Task: estimate the r2SCAN with HSE06 band edges result for Cl at the O position in indium vanadate-III (Wyckoff position 8f (0, 0.25, 0.05), at the chemical potential limit most favorable to the defect) (remark: further charges may be stable).
Answer: defect formation energy with E<sub>F</sub> halfway between the VBM and CBM 0.79 eV

Task: estimate the r2SCAN with HSE06 band edges result for an O vacancy defect in ordered Mg<sub>0.5</sub>Cd<sub>0.5</sub>O (R3m) (3a position (0, 0, 0.89), optimal growth conditions for forming this defect) (remark: further charges may be stable).
Answer: defect formation energy with E<sub>F</sub> halfway between the VBM and CBM 0.11 eV